ZrPtS2Se2, nanosheet
functional: HSE
remark: doubtful
VBM depth below vacuum: 6.34 eV

trigonal GaBP2 (11-20) surface (P3m1, #156), 3.5 Å thick layer
functional: HSE06@PBE
VBM depth below vacuum: 6.03 eV